DFT results

With PBEsol, we obtain for CdCN2 (R-3m) (+1.2% shear strain between [11-20] and [1-100]) a minimum optical phonon frequency ω_min at the Γ point (imaginary modes negative) of 190.8 cm-1, an orientationally averaged electronic relative permittivity ε_r,∞ of 4.564 and a zero-frequency electronic refractive index (directional average) of 2.136.